Calculated properties

optB86b-vdW predicts that a parallel bilayer of PtSe2 midway between AbC AbC and AbC BcA stacking (stacking listed bottom to top, anions in uppercase) (remark: not checked against measurements; sensitive to the choice of valence shells) has a total energy relative to the AbC AbC-stacked bilayer of 57.97 meV per unit cell and a vertical distance between the nearest atomic planes of adjacent layers of 3.034 angstrom.

r2SCAN+rVV10 gives a parallel bilayer of SnS2 midway between AbC AbC and AbC BcA stacking (sites lettered from the bottom, anions in capitals) (remark: not checked against measurements) a total energy relative to the AbC AbC-stacked bilayer of 18.81 meV per unit cell and a vertical distance between the nearest atomic planes of adjacent layers of 3.220 angstrom.

r2SCAN+rVV10 gives a parallel bilayer of ZrSe2 with its upper layer shifted 5/12 of the cell's long diagonal from AbC CaB stacking (sites lettered from the bottom, anions in capitals, AbC AbC is at 1/3) (remark: not checked against measurements) a total energy relative to the AbC AbC-stacked bilayer of 13.22 meV per unit cell and a vertical distance between the nearest atomic planes of adjacent layers of 3.154 angstrom.

LDA predicts that a parallel bilayer of HfS2 on ZrS2 midway between AbC AbC and AbC BcA stacking (sites lettered from the bottom, anions in capitals, strained to a common lattice) (remark: not checked against measurements) has a total energy relative to the AbC AbC-stacked bilayer of 32.36 meV per unit cell, a vertical distance between the nearest atomic planes of adjacent layers of 2.956 angstrom and a change in electrostatic potential from the bottom vacuum to the top vacuum of 34.0 mV.

r2SCAN+rVV10 gives a parallel bilayer of SnSe2 on HfSe2 with its upper layer shifted 7/12 of the cell's long diagonal from AbC CaB stacking (sites lettered from the bottom, anions in capitals, strained to a common lattice, AbC AbC is at 1/3) (remark: not checked against measurements) a total energy relative to the AbC AbC-stacked bilayer of 19.64 meV per unit cell, a vertical distance between the nearest atomic planes of adjacent layers of 3.264 angstrom and a change in electrostatic potential from the bottom vacuum to the top vacuum of -48.6 mV.

r2SCAN+rVV10 gives a parallel bilayer of PtSe2 on SnS2 with its upper layer shifted 7/12 of the cell's long diagonal from AbC CaB stacking (sites lettered from the bottom, anions in capitals, strained to a common lattice, AbC AbC is at 1/3) (remark: not checked against measurements) a total energy relative to the AbC AbC-stacked bilayer of 4.70 meV per unit cell, a vertical distance between the nearest atomic planes of adjacent layers of 3.124 angstrom and a change in electrostatic potential from the bottom vacuum to the top vacuum of -5.5 mV.

LDA gives a parallel bilayer of PtS2 in AbC CaB stacking (sites lettered from the bottom, anions in capitals) (remark: not checked against measurements) a total energy relative to the AbC AbC-stacked bilayer of 168.54 meV per unit cell and a vertical distance between the nearest atomic planes of adjacent layers of 3.595 angstrom.

r2SCAN+rVV10 predicts that a parallel bilayer of SnSe2 in AbC CaB stacking (stacking listed bottom to top, anions in uppercase) (remark: not checked against measurements) has a total energy relative to the AbC AbC-stacked bilayer of 84.91 meV per unit cell and a vertical distance between the nearest atomic planes of adjacent layers of 3.868 angstrom.

rev-vdW-DF2 gives a 0°-aligned PtSe2-on-HfSe2 heterobilayer with AbC-BcA stacking order (stacking order: bottom → top, anions: uppercase, in-plane lattices: strained to match) (remark: not checked against measurements; sensitive to the choice of valence shells) a total energy relative to the AbC AbC-stacked bilayer of 30.71 meV per unit cell and a vertical distance between the nearest atomic planes of adjacent layers of 3.115 angstrom.